DFT results

Within HSE06 on r2SCAN geometries, an O atom (bonded to 1 In and 2 Ga at 1.83 to 2.08 Å) in low-density amorphous InGaZnO₄ (5.53 g/cm³) (defect-free, quenched sample 4) (remark: such values missed their lab check; a learned potential made the glass) is found to have a nuclear quadrupole coupling constant C_Q of ¹⁷O of 5.88 MHz.